Calculated properties

CsBiSTe (R3m, rhombohedral) was studied in HSE, where its electron effective mass m* equals 0.19 m0.

The (100) facet of TaRh₂ (Cmmm, orthorhombic) (7.8 Å film) was studied in r²SCAN, where its WF equals 4.60 eV.

The (112̄0) facet of 2H-aluminum phosphide (7.7 Å film) was studied in revTPSS, where its calculated minimum direct energy gap equals 1.979 eV. Experimentally, bulk AlP (F-43m) has a smallest direct gap of 3.62 eV.

The (112̄0) facet of Ti₄InSiC₂ (P6̄m2, hexagonal) (6.1 Å film) was studied in vdW-DF2, where its calculated energy band gap equals 0.00 eV.

Within HSE, the (100) surface of Ca2CuFeO3Se (P4/nmm) (3.8 Å film) is found to have a WF of 3.67 eV.

Within r²SCAN, a neutral S vacancy (site 2 of 3) in CdHgSTe (P3m1) (36-atom cell) is found to have an average outward breathing displacement of the defect's nearest neighbours of -0.035 angstrom and a maximum atomic displacement in the host lattice of 1.748 angstrom.

The (112̄0) facet of RuCu (P6̄m2, hexagonal) (5.2 Å film) was studied in GGA-PBEsol, where its density of states N(E) averaged over approximately E_F ± 0.2 eV equals 1.299 states/eV per atom.

Within r2SCAN+SOC, the (100) facet of BaIrPtGa₂ (P4/nmm, tetragonal) (8.7 Å film) is found to have a WF of 3.46 eV.

Within HSE, neutral Biᵢ in Bi₂InSe₄I (C2/m, monoclinic) (24-atom cell, from the pure elements) (remark: doubtful: it includes the strain energy of another functional's geometry) is found to have a ΔE_f of 2.06 eV.

Pt₅Pd₃ (P4/mmm, tetragonal) was studied in EAM (force field) (remark: without LO-TO splitting), where its highest Γ-point phonon frequency equals 188 cm-1.

Within HSE, neutral Hg_Se (site 6 of 7) in Cd₇HgSe₇Te (P3m1, trigonal) (48-atom cell, from the pure elements) (remark: doubtful: it includes the strain energy of another functional's geometry) is found to have a ΔE_f of 3.83 eV.

Within GGA-PBEsol, the (010) facet of TiIr (Cmcm, orthorhombic) (4.1 Å film) (remark: doubtful: the cells may differ in a second way, such as a distortion that only some of them made, so their differences needn't come from the stated change) is found to have an E_surf of 2.45 J/m^2.

The (001) facet of Ti₃W (Cmcm, orthorhombic) (6.6 Å film) was studied in GGA-PBEsol, where its WF equals 4.56 eV.

In₄NP₂As (Pmm2, orthorhombic) was studied in HSE, where its density of states N(E) averaged over approximately E_F ± 0.4 eV equals 0.024 states/eV per atom.

HfSc₃Ge₄Sb₄ (I4mm, tetragonal) was studied in TM (remark: doubtful: it includes the strain energy of another functional's geometry), where its E_form equals -0.61 eV per atom.

Within WC, the (110) surface of Ru2RhPt (P4mm) (7.6 Å film) (remark: doubtful: it includes the strain energy of another functional's geometry) is found to have an E_surf of 3.05 J/m^2.

A sheet of Ag2BrI (P63mc) (2 layers) was studied in LDA (remark: doubtful), where its ionisation energy equals 6.24 eV.

Within HISS, the (010) facet of Cd₅S₂Se₂Te (Cm, monoclinic) (8.6 Å film) (remark: doubtful: it includes the strain energy of another functional's geometry) is found to have an E_surf of 0.34 J/m^2.

Within SevenNet-0 (machine-learned potential), SrTiNiAs2 (I-4m2) is found to have a lowest zone-centre optic mode frequency (negative when imaginary) of 66.20 cm-1.

Within GGA-PBEsol, Sb_Cd (site 3 of 3) in MgCd₆Te₇ (Cm, monoclinic) (1 in 12) (remark: doubtful: it relaxed to a cell whose proportions differ from the given one's by over 8%) is found to have a net magnetic moment of the simulation cell (spin only) of 1 μB and a largest on-site spin moment of 0.359 μB.

Within optB88-vdW, Ir_Co in Ba₂CoZnN (P4/mmm, tetragonal) (1 in 6) is found to have a density of states N(E) averaged over approximately E_F ± 0.4 eV of 0.632 states/eV per atom.

Within PET-OMAD-S (machine-learned potential), Sn6Ge2Te5Se3 (Immm) is found to have a largest normal-mode wavenumber at the simulation cell's Brillouin-zone center of 127.9 cm-1.

The (100) facet of Ta₃Al₂ (P4/mbm, tetragonal) (6.9 Å film) was studied in WC, where its WF equals 4.36 eV.

Neutral Oᵢ in La₄GeP₂Se (P2/m, monoclinic) (32-atom cell) was studied in r²SCAN, where its density of states N(E) averaged over approximately E_F ± 0.4 eV equals 0.261 states/eV per atom.